In experiments on Ar (solid, Fm-3m) at ambient pressure, the shear modulus is 1 GPa (76.8 K, Hill average of single-crystal elastic constants) and the Young's modulus is 3.5 GPa (0 K). We ran r2SCAN+D3(BJ) on argon (No. 225) (pressure: 4 GPa) and found that its GH is 10.12 GPa, its Hill-averaged Young's modulus is 26.68 GPa, its single-crystal elastic constant C11 is 31.81 GPa, its single-crystal elastic constant C12 is 20.89 GPa and its single-crystal elastic constant C44 is 15.27 GPa.

We ran HISS on SrPtSn2Ge (No. 107) and found that its single-crystal elastic constant C33 is 133.7 GPa, its single-crystal elastic constant C44 is 38.83 GPa, its VRH Poisson's ratio is 0.287, its polycrystalline longitudinal sound velocity is 3.978 km/s, its speed of sound (shear waves, polycrystal) is 2.172 km/s and its Debye temperature (elastic) is 250.8 K.